[PBE] AlHfZrNbO8 (I-4) (remark: doubtful: it includes the strain energy of another functional's geometry): E_mix (ref. AlZr2NbO8 and AlHf2NbO8, both I-4) = 1.612 meV atom⁻¹